## Mn8 Nb3 Rh1 (space group P3m1, trigonal)
DFT (r2SCAN) results
worst-axis resistivity scaling figure of merit ρ_0 × λ: 59.5 ×10⁻¹⁶ Ω m²

## Fe12 Nd2 P7 (space group P-6, hexagonal)
DFT (r2SCAN) results
worst-axis resistivity scaling figure of merit ρ_0 × λ: 70.4 ×10⁻¹⁶ Ω m²

## Ca6 In5 (space group Immm, orthorhombic)
DFT (r2SCAN) results
worst-axis resistivity scaling figure of merit ρ_0 × λ: 28.9 ×10⁻¹⁶ Ω m²

## EuRuOsP2 (space group I-4m2)
DFT (r2SCAN) results
worst-axis resistivity scaling figure of merit ρ_0 × λ: 19.1 ×10⁻¹⁶ Ω m²
spin polarisation of the current: -15 %

## Au5 Bi2 Ge2 (space group C2/m, monoclinic)
DFT (r2SCAN) results
worst-axis resistivity scaling figure of merit ρ_0 × λ: 31.4 ×10⁻¹⁶ Ω m²

## Ti3N (space group R-3c)
DFT (r2SCAN) results
worst-axis resistivity scaling figure of merit ρ_0 × λ: 19.5 ×10⁻¹⁶ Ω m²

## Al6 Zn7 (space group R-3m, rhombohedral)
DFT (r2SCAN) results
worst-axis resistivity scaling figure of merit ρ_0 × λ: 8.75 ×10⁻¹⁶ Ω m²

## Sc4AgZn3 (space group P4/mmm)
DFT (r2SCAN) results
worst-axis resistivity scaling figure of merit ρ_0 × λ: 15.0 ×10⁻¹⁶ Ω m²

## Mg9 Rh4 Sc11 (space group Cmmm, orthorhombic)
DFT (r2SCAN) results
worst-axis resistivity scaling figure of merit ρ_0 × λ: 27.9 ×10⁻¹⁶ Ω m²
spin polarisation of the current: -6 %

## CaRu2Si2 (space group I4/mmm)
DFT (r2SCAN) results
worst-axis resistivity scaling figure of merit ρ_0 × λ: 50.4 ×10⁻¹⁶ Ω m²

## VRh3 (space group P63/mmc)
DFT (r2SCAN) results
worst-axis resistivity scaling figure of merit ρ_0 × λ: 10.1 ×10⁻¹⁶ Ω m²

## Ag1 Mn1 Zn4 (space group P4/mmm, tetragonal)
DFT (r2SCAN) results
worst-axis resistivity scaling figure of merit ρ_0 × λ: 13.2 ×10⁻¹⁶ Ω m²

## Cr1 Mo2 W6 (space group Fmmm, orthorhombic)
DFT (r2SCAN) results
worst-axis resistivity scaling figure of merit ρ_0 × λ: 10.1 ×10⁻¹⁶ Ω m²

## C1 Cr3 (space group Cmcm, orthorhombic)
DFT (r2SCAN) results
worst-axis resistivity scaling figure of merit ρ_0 × λ: 74.0 ×10⁻¹⁶ Ω m²

## Sr2Sn2AsP (space group P4mm)
r²SCAN+rVV10 results
worst-axis resistivity scaling figure of merit ρ_0 × λ: 75.9 ×10⁻¹⁶ Ω m²

## Ni2 Y2 Zn1 (space group C2/c, monoclinic)
DFT (r2SCAN) results
worst-axis resistivity scaling figure of merit ρ_0 × λ: 27.8 ×10⁻¹⁶ Ω m²

## Y3Ni2Ru (space group P4/mmm)
DFT (r2SCAN) results
worst-axis resistivity scaling figure of merit ρ_0 × λ: 18.0 ×10⁻¹⁶ Ω m²

## Bi3 In7 (space group Cmmm, orthorhombic)
r²SCAN+rVV10 results
worst-axis resistivity scaling figure of merit ρ_0 × λ: 16.5 ×10⁻¹⁶ Ω m²

## SrPd5P2 (space group Immm)
DFT (r2SCAN) results
worst-axis resistivity scaling figure of merit ρ_0 × λ: 21.6 ×10⁻¹⁶ Ω m²

## Fe2 Pt1 (space group C2/m, monoclinic)
DFT (r2SCAN) results
worst-axis resistivity scaling figure of merit ρ_0 × λ: 12.6 ×10⁻¹⁶ Ω m²
spin polarisation of the current: 68 %

## Ba2IrPt3Ge4 (space group P-4m2)
DFT (r2SCAN) results
worst-axis resistivity scaling figure of merit ρ_0 × λ: 102 ×10⁻¹⁶ Ω m²

## ordered YIn2.5Ga0.5 (space group Pbam, orthorhombic)
DFT (r2SCAN) results
worst-axis resistivity scaling figure of merit ρ_0 × λ: 14.4 ×10⁻¹⁶ Ω m²

## As1 Ni6 Te2 (space group I4mm, tetragonal)
DFT (r2SCAN) results
worst-axis resistivity scaling figure of merit ρ_0 × λ: 49.4 ×10⁻¹⁶ Ω m²

## Br10 Cu3 K4 (space group I4/mmm, tetragonal)
r²SCAN+U+rVV10 results
worst-axis resistivity scaling figure of merit ρ_0 × λ: 771 ×10⁻¹⁶ Ω m²
spin polarisation of the current: -3 %

## Au2 Ge1 La1 Zn1 (space group I-4m2, tetragonal)
DFT (r2SCAN) results
worst-axis resistivity scaling figure of merit ρ_0 × λ: 24.5 ×10⁻¹⁶ Ω m²

## Al9 Ba1 Ru2 (space group P6/mmm, hexagonal)
DFT (r2SCAN) results
worst-axis resistivity scaling figure of merit ρ_0 × λ: 26.7 ×10⁻¹⁶ Ω m²

## Ga4 Ir1 La2 Rh1 (space group Amm2, orthorhombic)
DFT (r2SCAN) results
worst-axis resistivity scaling figure of merit ρ_0 × λ: 17.3 ×10⁻¹⁶ Ω m²

## SrCa2Ga2 (space group C2/m)
DFT (r2SCAN) results
worst-axis resistivity scaling figure of merit ρ_0 × λ: 39.8 ×10⁻¹⁶ Ω m²
spin polarisation of the current: 19 %

## TaNb5Pt2 (space group P-4m2)
DFT (r2SCAN) results
worst-axis resistivity scaling figure of merit ρ_0 × λ: 16.9 ×10⁻¹⁶ Ω m²

## Ba1 Ga1 Ge1 Pt2 (space group P4/nmm, tetragonal)
DFT (r2SCAN) results
worst-axis resistivity scaling figure of merit ρ_0 × λ: 30.0 ×10⁻¹⁶ Ω m²

## Ca1 Ge3 Sr1 (space group Cmcm, orthorhombic)
DFT (r2SCAN) results
worst-axis resistivity scaling figure of merit ρ_0 × λ: 46.8 ×10⁻¹⁶ Ω m²

## As1 C2 In1 Nb4 (space group P-6m2, hexagonal)
DFT (r2SCAN) results
worst-axis resistivity scaling figure of merit ρ_0 × λ: 36.2 ×10⁻¹⁶ Ω m²